Simulation summary

r2SCAN run on Ta2Cl (tantalum chloride) (C2/m) finished: density of states within about 0.2 eV of the Fermi level = 0.653 states/eV per atom, mean Fermi velocity = 4.101 10⁵ m/s
PBEsol run on Ga4NPAs2 (P-42m), under 2 GPa (remark: doubtful) finished: density of states within about 0.2 eV of the Fermi level = 0.062 states/eV per atom
PBE+D3(BJ) run on In4PAsSb2 (Cm) (remark: doubtful) finished: density of states within about 0.2 eV of the Fermi level = 0.034 states/eV per atom
PBE run on L12 Fe3Ni (Pm-3m) finished: density of states within about 0.2 eV of the Fermi level = 1.216 states/eV per atom, mean Fermi velocity = 2.811 10⁵ m/s, spin polarisation near the Fermi level = -58.61 %, largest spin moment on one atom = 2.577 μB